Simulation summary

tetragonal O<sub>4</sub>SiZn<sub>2</sub> (I-42m, tetragonal), under 12 GPa by r2SCAN meta-GGA => isotropic average of the lattice thermal conductivity tensor at 300 K 10.61 W/m-K, phonon thermal conductivity κ<sub>ph</sub> in the plane normal to c at 300 K 8.798 W/m-K, mean phonon thermal conductivity κ<sub>ph</sub> at 300 K, excluding phonon-isotope scattering 10.86 W/m-K
zeta-C<sub>3</sub>V<sub>4</sub> by HSE12s => calculated energy band gap 0.00 eV
CdGa2Se2Te2 (C2) by SCAN0 => mean atomic volume 28.9 Å3/atom
Bi4Te3O4 (Amm2), on the lattice of Bi4Se3O4 by SCAN+rVV10 => calculated energy band gap 0.00 eV